* TaPt6Al (P4/mmm), neutral Al vacancy, 32-atom cell, from the pure elements: MS-PBEl (remark: doubtful: it includes the strain energy of another functional's geometry) formation enthalpy 3.02 eV
* MgO (Fm-3m), Ag substituting for Mg, 1 in 16: r²SCAN net spin magnetic moment per cell 0.999 Bohr magnetons, maximum local spin moment 0.434 Bohr magnetons
* Ti3AlC (Pm-3m), V substituting for Ti, 1 in 24: r²SCAN DOS near EF (about ±0.4 eV) 0.683 states/eV per atom
* NbMoN (P4/nmm), (1 0 0)-oriented surface, t_film = 10.8 Å: r²SCAN vacuum work function 3.73 eV
* Zr2In (P63/mmc), (11-20)-oriented surface, t_film = 10.0 Å: HSE calculated energy gap 0.00 eV
* Ba2Pt3Zn6 (P-62m), (10-10)-oriented surface, t_film = 13.5 Å: HISS calculated energy gap 0.00 eV
* Sr2AuBi (P4/mmm), neutral Au vacancy, 32-atom cell, from the pure elements: r2SCAN+SOC (remark: doubtful: it includes the strain energy of another functional's geometry) formation enthalpy 0.67 eV
* MoW5Ir4Ni2 (Cm): HSE DOS near EF (about ±0.4 eV) 0.574 states/eV per atom
* Ta5Ru3 (P4/mmm), (1 1 0)-oriented surface, t_film = 4.5 Å: HSE vacuum work function 4.36 eV
* Ba3YHf2O9 (P-3m1): HSE formation energy from the elements -3.19 eV atom⁻¹
* LaNiCu2 (P-1), (1 1 0)-oriented surface, t_film = 12.1 Å: GGA-PBEsol calculated energy gap 0.00 eV
* TaAu4 (I4/mmm): HSE12s DOS near EF (about ±0.2 eV) 0.381 states/eV per atom
* Ag2Cu3 (P42/m), Cd_Cu defect (next to 6 Ag and 6 Cu), substitution level 1/18: LDA (remark: doubtful: it includes the strain energy of another functional's geometry) substitution energy E_sub -0.08 eV
* Sn2GeSi (P-6m2), neutral Li_i defect, supercell of 32 atoms: LDA DOS near EF (about ±0.4 eV) 0.203 states/eV per atom
* CdZn3S4 (R3m), (11-20)-oriented surface, t_film = 9.6 Å: HSE VBM depth below vacuum 6.71 eV
* Ni2B (I4/mcm), Hf substituting for Ni, 1 in 16: r2SCAN+rVV10 DOS near EF (about ±0.4 eV) 0.492 states/eV per atom
* K2AcBiTe4 (P2/m): MACE-MPA-0 (machine-learned potential) bulk modulus K 24 GPa
* Ba3Mn2S6 (Fmmm), K substituting for Ba (8-fold site), 1 in 9: GGA-PBEsol lattice parameter a 6.497 Å, unit-cell edge length b 6.491 Å, unit-cell edge length c 25.01 Å, average distance from the impurity site to the 8 nearest atoms 3.171 Å, volume change per atom -0.556 %
* BaPbTa2O6 (Cmmm), S_O defect (6-fold site), substitution level 1/18: r²SCAN lattice parameter a 5.752 Å, unit-cell edge length b 5.781 Å, unit-cell edge length c 8.446 Å, average distance from the impurity site to the 2 nearest atoms 2.271 Å, volume change per atom 3.588 %
* Ag3GaTe4 (I-42m), neutral Vac_Te defect, supercell of 32 atoms: GGA-PBEsol DOS near EF (about ±0.4 eV) 0.510 states/eV per atom
* ZrS2 (zirconium(IV) sulfide) (C2/m), Se_S defect (site 2 of 3), doped with 16.7% selenium: SCAN0 calculated widest band gap in the vicinity of the Fermi level 2.480 eV, calculated HOMO-LUMO energy gap ΔEHL 2.480 eV; vs measured: undoped ZrS2 (C6, P-3m1): band gap = 1.68 eV (indirect)
* Ti2Co6B (Fm-3m), (1 1 1)-oriented surface, t_film = 16.7 Å: r²SCAN (remark: doubtful) specific surface energy 2.67 J m⁻²
* HfPd6Al (P4/mmm), Zn_Pd defect (next to 4 Hf and 8 Pd), substitution level 1/24: SevenNet-0 (machine-learned potential) substitution energy E_sub 0.46 eV
* Ga (elemental gallium), slab model of the (010) surface, thickness: approx. 12 Å: LDA (remark: doubtful) DOS near EF (about ±0.2 eV) 0.412 states/eV per atom
* Sr2NbO4 (I4/mmm), neutral Ar_i defect, supercell of 35 atoms: HSE DOS near EF (about ±0.4 eV) 0.291 states/eV per atom
* ScZr3Co8 (R3m), Ti_Sc defect, substitution level 1/4: r²SCAN DOS near EF (about ±0.4 eV) 1.214 states/eV per atom
* Mg2Rh (P-62m), Li_Mg defect (12-fold site), substitution level 1/18: r2SCAN+SOC DOS near EF (about ±0.4 eV) 0.339 states/eV per atom
* D022 NbPd3 (I4/mmm): SG4 DOS near EF (about ±0.4 eV) 0.496 states/eV per atom
* Zn2Al3GaSe8 (R-3m): MACE-MPA-0+D3(BJ) (machine-learned potential) bulk modulus K 79 GPa
* MgY2CoO6 (R-3), (11-20)-oriented surface, t_film = 5.4 Å: r2SCAN+rVV10 VBM depth below vacuum 6.08 eV
* K2Ir2TeSe3 (Cm): HLE17 (remark: doubtful) CBM effective mass 0.41 m₀
* CsHgBrI2 (P21/m), (0 1 0)-oriented surface, t_film = 16.8 Å: LDA calculated energy gap 2.06 eV